DFT results

Task: estimate the HISS result for the magnesium titanium oxide MgTi2O4 in No. 63 (remark: doubtful: it relaxed to a cell whose proportions differ from the given one's by over 8%).
Answer: density of states within about 0.4 eV of the Fermi level 0.129 states/eV per atom

Q: What does PET-OMat-S (machine-learned potential) give for the scandium gallium aluminum nitride ScGaAlN3 in No. 156?
A: The elastic constant C44 is 104.5 GPa, the Poisson's ratio (Hill average) is 0.255, the longitudinal speed of sound in a polycrystal is 8.606 km/s, the transverse speed of sound in a polycrystal is 4.935 km/s and the elastic Debye temperature is 759.7 K.

Q: What does PBEsol give for Zr3Ti3Ge2As in P-62m (-1% biaxial strain in the (0001) plane)?
A: The density of states within about 0.2 eV of the Fermi level is 0.379 states/eV per atom, the energy relative to the unstrained cell is 2.704 meV/atom and the mean in-plane stress, positive in tension is -2.269 GPa.

Task: estimate the HSEsol+SOC result for the lithium yttrium sulfide LiYS2 in No. 141.
Answer: lowest optical phonon at the zone centre (negative if imaginary) 109.4 cm⁻¹